DFT results

Within SCAN, YAl3O6 (R3) is found to have a volume of 10 Å³ per atom. Within DFT (PBEsol), an ultrathin sheet of GeSb₂Se₂Te₂ (under an in-plane biaxial strain of +0.75%) is found to have a mean distance to the nearest neighbour of 2.851 Å, a height between the outermost atoms of 10.55 Å, a shortest distance from Te to its first shell of neighbours of 2.960 Å and a longest distance from Te to its first shell of neighbours of 3.129 Å. Within EAM (force field), FeNi5 (P-3m1) is found to have a shear modulus (Hill average) of 89.76 GPa, a Young's modulus (Hill average) of 234.2 GPa, an elastic constant C11 of 317.5 GPa, an elastic constant C12 of 130.0 GPa, an elastic constant C13 of 116.7 GPa and an elastic constant C33 of 454.3 GPa. Co₂Ni₂SiGe (Pm) was studied in DFT (PBEsol), where its shortest distance from Co to its first shell of neighbours equals 2.236 Å and its longest distance from Co to its first shell of neighbours equals 2.768 Å. zinc-blende aluminium arsenide (-0.75% uniaxial strain parallel to [111]) was studied in GFN1-xTB (tight binding), where its energy relative to the unstrained cell equals 0.371 meV/atom and its uniaxial stress, positive in tension equals -0.731 GPa. An ultrathin sheet of SnSSe was studied in DFT (PBE), where its mean in-plane Young's modulus of the sheet equals 60.18 N/m. Within PBE+D3(BJ), BaLi₂S₂ (P3̄m1) is found to have a calculated smallest direct gap of 3.058 eV. Within r2SCAN meta-GGA, fcc gold (pressure: 8 GPa) is found to have a density of states within about 0.2 eV of the Fermi level of 0.263 states/eV per atom and a mean Fermi velocity of 14.46 10⁵ m/s. Within DFT (PBEsol), Li₂HgGa₂As (P3m1) is found to have a density of states within about 0.2 eV of the Fermi level of 0.188 states/eV per atom. Ba₃SiSe (P3m1) was studied in PET-OMat-S (machine-learned potential), where its formation energy equals -0.8 eV per atom. ordered Ge₀.₃₇₅Si₀.₆₂₅ (Cm) (+1.5% uniaxial strain parallel to [100]) was studied in Tersoff (force field), where its lowest optical phonon at the zone centre (negative if imaginary) equals 135.8 cm⁻¹. ordered Ga₀.₅Al₀.₅Sb (P4̄m2) (+2% uniaxial strain parallel to [110]) was studied in DFT (PBE), where its mean transverse strain equals -0.593 %.